Calculated properties

According to PET-OMat-S (machine-learned potential), AuRuZr<sub>4</sub> (P4/mmm) has an elastic constant C44 of 56.83 GPa, a Poisson's ratio (Hill average) of 0.323, a longitudinal speed of sound in a polycrystal of 4.550 km/s, a transverse speed of sound in a polycrystal of 2.326 km/s and an elastic Debye temperature of 284.7 K.

According to DFT (LDA), silicon(IV) selenide (SiSe<sub>2</sub>) (P-3m1) (biaxial ε<sub>∥</sub> = +2.25%, (0001) plane) has an energy relative to the unstrained cell of 12.06 meV/atom and a mean in-plane stress, positive in tension of 4.034 GPa.

At the DFT-r2SCAN level, Al<sub>8</sub>CoPt<sub>2</sub>Ru<sub>5</sub> (I4/mmm) (biaxial ε<sub>∥</sub> = -1%, (100) plane) shows a lattice constant c of 23.41 Å, a density of 9.290 g/cm³, a mean distance to the nearest neighbour of 2.526 Å, a shortest distance from Al to its first shell of neighbours of 2.492 Å, a longest distance from Al to its first shell of neighbours of 3.200 Å and a strain normal to the (100) plane of 0.666 %.

According to optB88-vdW, H<sub>8</sub>N<sub>2</sub>S<sub>2</sub>Sn<sub>4</sub> (C2/c) has a hole mass (harmonic mean over directions) of 2.698 m_e.

According to MACE-MPA-0 (machine-learned potential), dinickel orthosilicate (Ni<sub>2</sub>SiO<sub>4</sub>) (Fd-3m) (biaxial ε<sub>∥</sub> = +1%, (001) plane) has an energy relative to the unstrained cell of 2.388 meV/atom and a mean in-plane stress, positive in tension of 3.886 GPa.

At the LDA+U level, ZnCrF6 (R-3) shows a magnetic moment of 0.25 μB per atom.

At the DFT-PBEsol level, Ca2IrGaO6 (C2/m) (+1.5% biaxial strain in the (010) plane) shows a volume of 11.4 Å³ per atom.

At the SCAN+rVV10 level, Al<sub>3</sub>As<sub>2</sub>CuTe<sub>2</sub> (P-4m2) shows a formation energy of -0.46 eV per atom.

At the vdW-DF2 level, Ge<sub>4</sub>HfPt<sub>6</sub> (P-6m2) shows a volume of 19.2 Å³ per atom.

At the DFT-PBEsol level, FeMnNbSc (P-43m) shows a formation energy of -0.11 eV per atom.

According to DFT-HSE06, LaPSZn (R-3m) has a theoretical smallest direct gap of 0.917 eV.

At the DFT-r2SCAN level, Cr2Au3Cu (P4/mmm) (remark: not the ground state) shows a theoretical band gap of 0.00 eV.

According to DFT-r2SCAN, Mg<sub>7</sub>Pd<sub>3</sub> (Im-3m) (in the Pd<sub>3</sub>In<sub>7</sub> lattice) (remark: doubtful) has a density of states within about 0.4 eV of the Fermi level of 0.369 states/eV per atom.

According to DFT-HSE06, CdCu<sub>2</sub>SiTe<sub>4</sub> (Ama2) has a density of 5.679 g/cm³, a mean distance to the nearest neighbour of 2.589 Å, a lattice constant a of 8.626 Å, a lattice constant b of 8.665 Å and a lattice constant c of 12.17 Å. Experimentally, CdCu2SiTe4 (stannite, I-42m) has a density of 5.86 g/cm³ (300 K, X-ray).

According to MACE-MPA-0 (machine-learned potential), C<sub>2</sub>MoNb (P-6m2) has a lowest optical phonon at the zone centre (negative if imaginary) of 158.1 cm⁻¹.

According to DFT (LDA), BaFeSbO6 (P312) (no spin) (remark: doubtful: it includes the strain energy of another functional's geometry) has an energy relative to the ferromagnetic start of 924.3 meV per Fe atom.

At the rSCAN level, BK<sub>3</sub>Sb<sub>2</sub> (C2/c) shows a hole mass (harmonic mean over directions) of 0.674 m_e.

According to DFT-r2SCAN, CdPtSi (Pnma) (in the MgPtSi lattice) has a density of states within about 0.4 eV of the Fermi level of 0.295 states/eV per atom.

According to MACE-MPA-0 (machine-learned potential), magnesium monosulfide (MgS) (P3m1) has a formation energy of -1.42 eV per atom. Experimentally, MgS (Fm-3m) has a formation enthalpy of -1.793 eV/atom (298.15 K).

At the Stillinger-Weber (force field) level, HgZn6S7 (R3m) shows a bulk modulus of 77 GPa.

At the HSE06+D3 level, AlInSe<sub>3</sub> (Cmc2<sub>1</sub>) shows a volume of 25.9 Å³ per atom.

According to MACE-MPA-0 (machine-learned potential), Ge<sub>3</sub>Ni<sub>2</sub>Pd<sub>4</sub> (Amm2) (biaxial ε<sub>∥</sub> = +2%, (001) plane) has an energy relative to the unstrained cell of 4.667 meV/atom and a mean in-plane stress, positive in tension of 2.692 GPa.

At the SevenNet-0+D3(BJ) (machine-learned potential) level, InS<sub>2</sub>Sb<sub>3</sub>Te<sub>4</sub> (Pm) (biaxial ε<sub>∥</sub> = +2%, (001) plane) shows an energy relative to the unstrained cell of 3.133 meV/atom and a mean in-plane stress, positive in tension of 0.857 GPa.

At the DFT-PBEsol level, LiSe<sub>3</sub>Ta (Pnma) shows a lowest optical phonon at the zone centre (negative if imaginary) of -140.1 cm⁻¹.

At the r2SCAN+SOC level, CeORuSb (P4/nmm) shows a magnetic moment of 0.20 μB per atom.

According to LDA+U, ordered Mg<sub>0.5</sub>Zn<sub>0.5</sub>O (Pmmn) has a volume of 9.2 Å³ per atom.

At the DFT-r2SCAN level, CdGe<sub>2</sub>Mn<sub>3</sub> (P6/mmm) (remark: doubtful) shows a volume of 17.5 Å³ per atom.

At the DFT-r2SCAN level, GeP<sub>4</sub>SnZn<sub>2</sub> (C2) (ordered I-4 structure) shows a theoretical band gap of 1.41 eV.

At the DFT-r2SCAN level, Pb2Sn4ZnCdTe8 (Fmmm) shows a volume of 31.3 Å³ per atom.

According to DFT-r2SCAN, NiAg2CuSn2 (Immm) (remark: doubtful: it includes the strain energy of another functional's geometry) has a formation energy of 0.08 eV per atom.

According to DFT-HSE06, B<sub>2</sub>Cu<sub>2</sub>S<sub>3</sub>Se (Pc) (under uniaxial strain of +3% in the [100] direction) has a theoretical band gap of 2.68 eV.

At the SevenNet-0 (machine-learned potential) level, AlGaInSb<sub>3</sub> (P1) (ordered P1 structure) shows a formation energy of -0.02 eV per atom.